baddeleyite-type hafnium(IV) oxide, substitutional sulfur impurity at the oxygen site (SO), O site surrounded by 3 Hf atoms averaging 2.08 Å away, m_tot(q = +1) = 1 μB, m_tot(q = 0) = 0 μB by r2SCAN meta-GGA (remark: it has rearranged away from the named sites; one charge is never the lowest (negative U); such values missed their lab check) -> E_rel (q = +1, from the q = 0 geometry) 0.87 eV, HR factor, q = +1, starting at the q = 0 geometry 24, effective vibrational quantum ħΩ at charge +1 along the generalized coordinate Q between charge states +1 and 0 28 meV, E_rel (q = 0, from the q = +1 geometry) 1.23 eV, HR factor, q = 0, starting at the q = +1 geometry 32, effective vibrational quantum ħΩ at charge 0 along the generalized coordinate Q between charge states +1 and 0 34 meV